- monoclinic MoInO$_{4}$ (space group P2$_{1}$/c, No. 14): DFT-r2SCAN crystallographic density D$_{x}$ 6.306 g cm⁻³, mean nearest-neighbor separation 1.974 Å, unit-cell parameter a 5.707 Å, b lattice parameter 4.777 Å, cell parameter along the c axis 5.678 Å, conventional-cell β 110.8 °
- Sc2Al3InTe8 (space group C2/m): DFT-r2SCAN crystallographic density D$_{x}$ 5.097 g cm⁻³, mean nearest-neighbor separation 2.740 Å, unit-cell parameter a 14.70 Å, b lattice parameter 8.394 Å, cell parameter along the c axis 8.390 Å, conventional-cell β 124.7 °
- monoclinic NaLiPb$_{2}$S$_{3}$ (space group Cm, No. 8): DFT-HSE06 crystallographic density D$_{x}$ 4.871 g cm⁻³, mean nearest-neighbor separation 2.579 Å, unit-cell parameter a 13.90 Å, b lattice parameter 4.229 Å, cell parameter along the c axis 6.855 Å, conventional-cell β 113.8 °
- tetragonal ordered ZrAgSi$_{0.75}$Ge$_{1.25}$ (space group I4mm, No. 107): DFT-r2SCAN crystallographic density D$_{x}$ 7.300 g cm⁻³, mean nearest-neighbor separation 2.720 Å, unit-cell parameter a 5.430 Å, cell parameter along the c axis 19.19 Å, average bond length from Ge to its 8 closest atoms 2.801 Å, average bond length from Si to its 8 closest atoms 2.745 Å
- orthorhombic ordered Cd$_{0.6}$Hg$_{0.4}$Se$_{0.2}$S$_{0.8}$ (space group Imm2, No. 44): DFT-HSE06 crystallographic density D$_{x}$ 5.943 g cm⁻³, mean nearest-neighbor separation 2.563 Å, unit-cell parameter a 4.213 Å, b lattice parameter 21.06 Å, cell parameter along the c axis 5.957 Å, average bond length from Se to its 4 closest atoms 2.648 Å
- orthorhombic ordered Hf$_{1.5}$Zr$_{0.5}$Ni$_{2}$Au (space group Amm2, No. 38): DFT-r2SCAN crystallographic density D$_{x}$ 13.14 g cm⁻³, mean nearest-neighbor separation 2.560 Å, unit-cell parameter a 3.281 Å, b lattice parameter 9.829 Å, cell parameter along the c axis 9.841 Å, average bond length from Hf to its 6 closest atoms 2.630 Å
- RbSc5Te7Se (space group Cm): DFT-r2SCAN crystallographic density D$_{x}$ 4.845 g cm⁻³, mean nearest-neighbor separation 2.904 Å, unit-cell parameter a 21.19 Å, b lattice parameter 4.159 Å, cell parameter along the c axis 10.41 Å, conventional-cell β 106.7 °
- NaZn2AlSeS3 (space group Cm): DFT-PBEsol crystallographic density D$_{x}$ 3.417 g cm⁻³, mean nearest-neighbor separation 2.342 Å, unit-cell parameter a 8.052 Å, b lattice parameter 8.206 Å, cell parameter along the c axis 6.528 Å, conventional-cell β 126.7 °